First-principles data

DFT (PBEsol) predicts that the band of the Si-O stretch of OH bonded to Si (mixed with the bend of OH bonded to Si; motion of the slab's own bonds; the 2nd highest in wavenumber of 3 such; one mode per cell) at the reacting site after the step O-H* + SiMe3Cl → O-SiMe3* + HCl on amorphous SiO2 surface model (OH coverage = 4.1 nm⁻²) (1.5 nm² cell) (remark: not checked against measurements; one small patch, and a learned potential made the glass; the product may have lower forms; rough, from few k-points) has an infrared intensity (per cell, summed over both in-plane directions) of 58 km/mol.

hybrid DFT (HSE06) predicts that the Ca–W complex (Ca_{Hf}–W_{Hf}) in monoclinic HfO2 (charge -2, spin 1, about C1 symmetry, nucleus: Hf with 7 O at 2.04 to 2.24 Å, 3.4 Å from the atom with the most spin) (remark: hardly checked against measurements for such a metal; the isotropic part lacks core polarization) has a principal ¹⁷⁷Hf hyperfine value (smallest in size) of 7.73 MHz, a principal ¹⁷⁷Hf hyperfine value (middle in size) of 8.17 MHz and a principal ¹⁷⁷Hf hyperfine value (largest in size) of 8.69 MHz.